DFT results

Calculations on the (110) surface of SrSbS2I (P21/m) (16.8 Å film) with SOGGA yield a valence band maximum below the vacuum level of 5.78 eV.

Calculations on a (110) thin film of Al2Se3 (about 7 Å thick, with Te for the outermost Se) with DFT-LDA yield a valence band maximum below the vacuum level of 5.79 eV.

With MS2, we obtain for a 2D form of 1T-TiS2 (3 layers) a valence band maximum below the vacuum level of 6.07 eV.

With r2SCAN meta-GGA, we obtain for a sheet of Cu2ZrS3 a valence band maximum below the vacuum level of 5.45 eV.

Calculations on tetragonal RbAuC2(110) (No. 123) (6.3 Å film) with HSE06 hybrid DFT yield a valence band maximum below the vacuum level of 5.40 eV.

With r2SCAN+SOC, we obtain for the (11-20) surface of CdZn3S2Te2 (P3m1) (10.3 Å film) a valence band maximum below the vacuum level of 5.45 eV.

Calculations on orthorhombic HfO2(001) (No. 60) (10.4 Å film) with r2SCAN+D3(BJ) yield a valence band maximum below the vacuum level of 6.87 eV.

Calculations on monoclinic Cd3Se2Te(010) (No. 9) (3.8 Å film) with HISS yield a valence band maximum below the vacuum level of 6.27 eV.

With HISS, we obtain for orthorhombic Sc2Te3(001) (No. 70) (18.2 Å film) a valence band maximum below the vacuum level of 5.47 eV.

Calculations on the (100) surface of AgCd2AlO4 (I-42m) (7.6 Å film) with GGA-PBEsol yield a valence band maximum below the vacuum level of 6.78 eV.

Calculations on trigonal AgAlSe2(11-20) (No. 156) (3.7 Å film) with GGA-PBEsol yield a valence band maximum below the vacuum level of 5.80 eV.

With HISS, we obtain for orthorhombic BeZnS2(100) (No. 33) (15.5 Å film) a valence band maximum below the vacuum level of 7.26 eV.

With r2SCAN meta-GGA, we obtain for the neutral Vac(Br) defect in a sheet of YFBr2 (36-atom cell) (remark: doubtful) a valence band maximum below the vacuum level of 3.87 eV.

Calculations on trigonal SrCaCu2As2(11-20) (No. 164) (8.3 Å film) with SG4 yield a valence band maximum below the vacuum level of 3.44 eV.

Calculations on orthorhombic SrAg2GeS4(001) (No. 23) (11.4 Å film) with DFT-LDA yield a valence band maximum below the vacuum level of 5.28 eV.

Calculations on the (11-20) surface of K6AsBi (P-6m2) (11.9 Å film) with GGA-PBEsol yield a valence band maximum below the vacuum level of 2.59 eV.

Calculations on monoclinic PbSnSSe(010) (No. 8) (6.3 Å film) with HSE06 hybrid DFT yield a valence band maximum below the vacuum level of 5.09 eV.

With r2SCAN+D3(BJ)-ATM, we obtain for rhombohedral Mg2Cd2Se3Te(11-20) (No. 160) (10.8 Å film) a valence band maximum below the vacuum level of 5.69 eV.

With HISS, we obtain for monoclinic YHOSe(010) (No. 11) (5.9 Å film) a valence band maximum below the vacuum level of 5.56 eV.

With r2SCAN meta-GGA, we obtain for tetragonal Li2O(101) (No. 136) (10.0 Å film) a valence band maximum below the vacuum level of 4.17 eV.

With HSEsol+SOC, we obtain for the (11-20) surface of BaSiF6 (R-3m) (7.2 Å film) a valence band maximum below the vacuum level of 10.45 eV.

Calculations on rhombohedral SrSnS3(11-20) (No. 148) (13.6 Å film) with HSE06 hybrid DFT yield a valence band maximum below the vacuum level of 6.46 eV.

With HSE06 hybrid DFT, we obtain for orthorhombic CuBiSF2(100) (No. 63) (3.8 Å film) a valence band maximum below the vacuum level of 6.58 eV.

Calculations on cubic Cs2KRhCl6(110) (No. 225) (7.4 Å film) with r2SCAN meta-GGA yield a valence band maximum below the vacuum level of 5.58 eV.

With HISS, we obtain for wurtzite CdO(10-10) (12.6 Å film) a valence band maximum below the vacuum level of 6.61 eV.

With GGA-PBEsol, we obtain for monoclinic LiMnF4(010) (No. 14) (9.3 Å film) a valence band maximum below the vacuum level of 6.68 eV.

Calculations on triclinic InSnSe3(001) (No. 2) (7.2 Å film) with optPBE-vdW yield a valence band maximum below the vacuum level of 5.22 eV.

Calculations on tetragonal Cs2CuBrCl6(100) (No. 139) (15.0 Å film) with DFT-LDA yield a valence band maximum below the vacuum level of 6.72 eV.

With WC, we obtain for rhombohedral K4HgP2(11-20) (No. 166) (14.0 Å film) a valence band maximum below the vacuum level of 2.07 eV.

Calculations on a sheet of Sn3S4Se2 (R3) (2 layers) with r2SCAN+D3(BJ) (remark: doubtful) yield a valence band maximum below the vacuum level of 6.46 eV.

Calculations on rhombohedral KScS2(11-20) (No. 166) (3.8 Å film) with DFT-LDA yield a valence band maximum below the vacuum level of 5.47 eV.

With WC, we obtain for the (11-20) surface of MgCd2Se2Te (P3m1) (8.7 Å film) a valence band maximum below the vacuum level of 5.66 eV.